Crystal, Symmetry, Case, Functional, Remark, Result
Pd2NiGe4, R-3m, -, SevenNet-l3i5 (machine-learned potential), -, formation enthalpy -0.28 eV per atom
ordered SnS0.4Se0.2Te0.4, C2/m, -, HSE06, -, calculated band gap 0.00 eV
BaCdBiBr, P4/nmm, -, r²SCAN, -, lowest ω_opt(Γ) (< 0 if imaginary) 24.91 cm⁻¹
TiPd7, P-6m2, -, EAM (force field), -, K0 169 GPa
Mg2CdGeS4, Cm, "+3% biaxial strain in the (001) plane, other dimensions held", r2SCAN+rVV10, -, nearest-neighbor distance averaged over all atoms 2.534 Å; minimum first-shell coordination distance d_min of Ge 2.448 Å; longest Ge bond length in the first coordination shell 3.028 Å
SrNiGa6, P4/mmm, -, GGA-PBEsol, -, "near-Fermi-level density of states (DOS, window half-width ≈ 0.2 eV) 0.281 states/eV per atom; modulus of rigidity (Hill average) 38.10 GPa; Young's modulus E in the Hill approximation 97.77 GPa; stiffness matrix element C11 131.5 GPa; stiffness matrix element C12 33.40 GPa; stiffness matrix element C13 53.48 GPa"
RuPt, Pm-3m, in the RuAl lattice, GGA-PBEsol, -, "near-Fermi-level density of states (DOS, window half-width ≈ 0.2 eV) 1.203 states/eV per atom; mean carrier speed at the Fermi energy 4.564 10⁵ m/s; stiffness matrix element C11 315.1 GPa; stiffness matrix element C12 541.3 GPa; stiffness matrix element C44 285.5 GPa"
CaPb3Ge2O8, C2, "+1% strain along the [010] axis, no transverse cell relaxation", DD-r2SCANH, -, calculated band gap 4.83 eV
Ba2Ag2HfSe4S, Cm, -, PET-OMAD-S (machine-learned potential), without LO-TO splitting, top zone-centre optical mode 249 cm⁻¹
Mn5Al6, Immm, -, HSE03, -, calculated band gap 0.00 eV
YNi3Si2, P6/mmm, in the YRh3Si2 lattice, AM05, -, magnetic moment 0.00 Bohr magnetons per atom
Ag3InAl2Se6, I-42d, -, r²SCAN, -, formation enthalpy -0.67 eV per atom
HfPtGe, P63mc, -, r²SCAN, -, formation enthalpy -0.97 eV per atom
Ti2Rh2Co2ZnAl, Imma, -, LDA, doubtful: it includes the strain energy of another functional's geometry, relative energy vs. P-4m2 ordering -13.36 meV/atom
Fe5Co3NiPd, Cm, "+1.5% strain along the [010] axis, no transverse cell relaxation", GGA-PBEsol, -, magnetic moment 1.99 Bohr magnetons per atom
AgZnNbO4, C2, atomic ordering with I-4 symmetry, r²SCAN, -, calculated band gap 2.42 eV